{"compound": "trigonal NiAuSnSb (nickel gold tin antimonide)", "space_group": "P3m1", "system": "(112̄0)-oriented surface, 4.1 Å thick layer", "method": "HSE06", "remark": "doubtful", "work function [eV]": 4.4}
{"compound": "monoclinic C1 S2 Se3 Y6(010) surface", "space_group": "C2/m", "system": "11.6 Å thick layer", "method": "LDA", "work function [eV]": 2.8}